First-principles data

r2SCAN meta-GGA run on non-crystalline In–Ga–Zn oxide with [In]:[Ga]:[Zn] = 1:1:2, O atom (neighbours Zn at 1.88 Å (which has 3 O), Zn at 1.88 Å (3 O), Zn at 1.99 Å (3 O), In at 2.28 Å (5 O); 2.93 Å from the defect) at an O vacancy holding one H (charge +1; as H on metal; the missing O was bonded to 1 Ga and 2 Zn; nearest metals Ga at 1.9 Å, Zn at 1.9 Å, Zn at 2.5 Å, Ga at 3.3 Å and Zn at 3.4 Å) (remark: not checked against measurements; a learned potential made the glass; without the cell's charged background, about 0.2 eV higher per unit of positive charge; with the core hole its sign may differ) finished: initial-state contribution to the O 1s binding energy shift from the average over O atoms in the defect-free film = 0.77 eV, initial-state O 1s core-level binding energy shift relative to the same atom in the defect-free structure = 0.85 eV
HSE06 hybrid DFT run on chromium substituting for molybdenum in a free-standing 2H Janus MoSSe single layer (remark: a hybrid suits the metal reservoir poorly; not checked against measurements) finished: neutral-defect formation energy versus bcc Cr and bcc Mo = 1.66 eV
rev-vdW-DF2 run on hydroxylated α-cristobalite SiO2(101) (single silanols, 4.9 OH/nm²), band of the O-H stretch of weakly hydrogen-bonded OH bonded to Si (the lower in wavenumber of 2 such; 2 modes per cell) at the reacting site before the step O-H* + SiPh(OMe)3 → O-SiPh(OMe)2* + MeOH, 1.6 nm² surface cell (remark: such values missed their lab check in r2SCAN+rVV10) finished: harmonic freq. (intensity-weighted avg.) = 3539 cm⁻¹
RPBE-D3(0) on r2SCAN+rVV10 geometries run on one F atom on a free-standing trigonal prismatic (1H) WSe2 monolayer with one top-plane Se atom removed, landing site on approach from below finished: net spin magnetisation = 1 μ_B
PBEsol on rescaled r2SCAN geometries (VASP) run on BP [F-43m], Sn solute atom at an P lattice site, coherent TB on (111),, twinned by rotation, not reflection, net charge -1 (remark: not checked against measurements; uncertain by about 0.005 eV from the potential step across the fault) finished: dopant segregation energy at the site closest to the fault plane, taken from the side of the polar fault with the lower dopant energy, negative values meaning segregation is favored = -0.163 eV
HSE06 on r2SCAN+rVV10 geometries run on Cl-doped 2H-WS2 (P63/mmc, 6.25% of S sites substituted, 2.3×10²¹ cm⁻³), bulk layered host, neutral dopants in periodic supercell geometry, lattice held at undoped r2SCAN+rVV10 values, site sym. 3m, w/o SOC (remark: not checked against measurements; another form is close in energy, and other methods may prefer it) finished: E(lowest split CBM level, doped) − E_CBM(undoped) = -0.608 eV, fraction of conduction-band-edge spectral weight in the lowest of the split levels = 20 %, E(2nd-lowest split CBM level, doped) − E_CBM(undoped) = -0.322 eV, spectral weight of the second-lowest level of the split conduction band edge = 29 %, doping-induced shift of the third-lowest sublevel of the split conduction band edge = -0.131 eV, spectral weight of the third-lowest level into which the conduction band edge splits = 29 %
HSE06 hybrid DFT run on rhombohedral LaAlO3 [R-3c], Hf on Al's site next to a vacancy of O, in its lowest form at each charge (remark: rough, as the host's stress is far from linear; not checked against measurements) finished: variation in defect formation energy with Fermi level at the top of the valence band, charge state +1, isotropic volume change of -1.5% = 238 meV, variation in defect formation energy with Fermi level at the top of the valence band, charge state +1, isotropic volume change of +1.5% = -233 meV, strain-induced shift in formation energy under +2% in-plane biaxial strain on (001), q = +1, EF = E_VBM = -413 meV, E_form(ε = -1%) − E_form(ε = 0), uniaxial σ ∥ [100], q = +1, EF = EV, lowest-energy orientation = 112 meV, E_form(ε = +1%) − E_form(ε = 0), uniaxial σ ∥ [100], q = +1, EF = EV, lowest-energy orientation = -52 meV
r2SCAN meta-GGA run on HfO4Zr [P21], Ca at the Zr position, ordered alloy finished: calcium Bader net charge at a total defect charge of 0 = 1.56 e, calcium Bader net charge at a total defect charge of -2 = 1.58 e